According to rev-vdW-DF2, HSbTe2 in C2/m, #12 has a lowest optical phonon at the zone centre (negative if imaginary) of 35.45 cm⁻¹, an onset of strong absorption (10 per μm) of 1.344 eV, a reflectance at 589 nm of 53.14 %, a refractive index at 589 nm of 4.864, an extinction coefficient at 589 nm of 2.670 and a refractive index at 193 nm of 1.318.
At the optPBE-vdW level, In3Ag2Co2Sb3 in P3m1, #156 shows an energy of formation of 0.04 eV/atom.
According to rev-vdW-DF2, Mn2Fe5Ni in P4mm, #99 has a net moment of 1.82 μB/atom.
At the PET-OMat-S+D3(BJ) (machine-learned potential) level, SO2 in Aea2 (+1.6% uniaxial strain along [100], other dimensions held) shows an energy relative to the unstrained cell of 0.259 meV/atom and a uniaxial stress, positive in tension of 0.288 GPa.
At the AM05 level, InPbI3 in Cmcm, #63 shows an energy of formation of -0.84 eV/atom.
At the DFT (LDA) level, IrCu in Pm-3m, #221 shows an energy of formation of 0.31 eV/atom.
At the mBEEF level, Sn3Ge7Pb6 in R3m, #160 shows a density of states within about 0.4 eV of the Fermi level of 0.180 states/eV per atom.
At the DFT-PBEsol level, Mn2B in I4/mcm (at 8 GPa) shows a density of states within about 0.2 eV of the Fermi level of 0.784 states/eV per atom.